bare Mo(110), surface Mo atom (bonded to 10 Mo, and to W of the adsorbate; level with the adsorbate-free surface's top heavy atom) beside intact adsorbed W(NtBu)2(NMe2)2, coverage 0.65 per nm² / RPBE ΔSCF on r²SCAN+rVV10 geometries (remark: its lab check passed, but had no case like this; partly dissociated, with a bond stretched by over 18%; at best metastable, as a reacted form is lower) / Mo 3d5/2 core-level binding energy relative to EF (calibrated against one experimental peak) 227.63 eV / Mo 3d5/2 chemical shift referenced to the substrate's own Mo 3d5/2 line -0.26 eV
amorphous Al2O3 between Mo(110) electrodes with 6.2 more O per nm², Mo atom (bonded to 1 O at 2.19 Å, 9 Mo at 2.61 to 3.12 Å and 1 Y at 3.46 Å; bonded to the added Y; in the electrode's outer plane) at Y on Al's site (2.4 Å into the amorphous Al2O3 from the electrode's outer plane) in a stack / r²SCAN ΔSCF (remark: atoms' shifts narrowly missed their lab check; one small model of the interface; the stack has a lower, rebuilt form) / Fermi-level-referenced Mo 3d5/2 binding energy (calibrated with one measured line) 228.08 eV / ΔBE of Mo 3d (reference: mean line inside the electrode, defect absent) 0.02 eV